Simulation summary

Formula, Symmetry, System, Functional, Remark, Result
"amorphous MoO3, OH coverage 4.1 nm⁻² (native MoOx model)", -, "reaction O-H* + Ru(dmbd)(CO)3 → O-Ru(CO)3(dmbd·H)* (Ru(dmbd)(CO)3 = tricarbonyl(2,3-dimethylbutadiene)ruthenium), 1.46 nm² surface unit cell", r2SCAN+rVV10, not checked against measurements; a structure isn't fully relaxed; one patch of a glass that a learned potential made, "reaction energy (from the separated reactants to the adsorbed products, with the surface annealed) -1.22 eV"
Sb_B defect in a freestanding h-BN monolayer, -, -, HSE06, depends on the cell's size; not checked against measurements, formation energy when neutral (from solid Sb and α-B) 4.73 eV
HfAl, Cmcm, "migration of a lattice Hf atom into a neighboring V_Hf site, d = 3.28 Å, Δ(x, y, z) = (0.5, 0.17, 0.5) in fractional coordinates", RPBE, not checked against measurements, energy barrier 1.57 eV
polar orthorhombic (Pca21) ZrO2 with Ga on 12.5% of the cation sites and Ta on 12.5% of the cation sites, -, "stress-free, one quasi-random Zr24Ga4Ta4O64 cell, single domain, axis 1 the long one and 3 along the polarization as counted from fluorite", r2SCAN+rVV10, not checked against measurements; linear only in small strains, piezoelectric constant d31 -37.9 pm/V; piezoelectric constant d32 -15.7 pm/V; piezoelectric constant d15 -10.6 pm/V; piezoelectric constant d24 6.5 pm/V
aqueous-phase hydrolysis of the Si-O linkage by H3O⁺ in the Si(OSiH3)3-OH cluster representing SiO2, -, "3 extra explicit H2O, [etchant] = 1 M, associative pathway", LC-ωPBE-D3(BJ)/SMD//B3LYP-D4, "this method missed its lab check; in ωB97M-V/SMD it lies below a neighboring minimum, so is no barrier from that side; probably too high, as the hydronium must stay beside the bond", "Gibbs energy of the first transition state relative to the separated reactants (Si-O forms, 25 °C) 73.5 kJ/mol"
α-quartz SiO2, P3221, "interstitial H, charge -1, atom: O with 2 Si at 1.58 to 1.75 Å, 3.3 Å from the defect", PBEsol ΔSCF on r2SCAN geometries, such values missed their lab check, core-level O 1s binding-energy shift (relative to the perfect crystal) -2.37 eV
O abstraction from O3* to give O2* and O* on Ru(0001) bearing 1.3 PhEt per nm², -, "1.59 nm² cell, PhEt: ethylbenzene", r2SCAN+rVV10//rev-vdW-DF2, "the same calculation in rev-vdW-DF2 missed its lab check on clean surfaces' barriers; no saddle, as the path falls straight to the products; a reactant or product has no intact minimum", energy of the proposed path's top relative to the gas-phase reactant -3.97 eV
B3-type AlN with cation-site occupancies of 8.33% Ca and 8.33% Si, -, "fully relaxed Al40Ca4Si4N48 supercell, one special quasi-random structure", HSE06 on r2SCAN+rVV10 geometries, this method missed its lab check, theoretical band gap (counting any defect levels) 3.44 eV